Simulation summary

When an unsupported 8-cation-layer Hf₀.₅Zr₀.₅O₂ (001) slab cleaved from the tetragonal P42/nmc phase (indexed on a 3.6 × 3.6 × 5.2 Å cell, Hf and Zr in alternate planes, bare) is calculated with r²SCAN on r²SCAN+rVV10 geometries (remark: not checked against measurements), the E_surf (mean of both faces) is 1.43 J m⁻², the excess energy over the monoclinic bulk crystal (space group P21/c) is 399.1 meV per cation, the parent bulk phase energy with the monoclinic (P21/c) bulk set to zero is 113.7 meV per cation and the abs. face-to-face vacuum-level offset is 0.00 eV.

When the gas-phase dissociation SiH2(OSiMe3)⁻ → SiH(OSiMe3) + H⁻ is calculated with ωB97M-V//ωB97X-D3(BJ) (remark: not checked against measurements), the dissociation energy (T = 0 K) is 2.92 eV.